{"compound": "VF3", "system": "nanosheet", "method": "HSE06", "magnetic moment per atom [μ_B/atom]": 0.50}
{"compound": "CsCl-type CoFe", "system": "[001] axis strained uniaxially by -0.8%", "observed": "unstrained CoFe (Pm-3m): saturation moment per atom 2.5 μB (0 K)", "method": "mTASK", "magnetic moment per atom [μ_B/atom]": 2.46}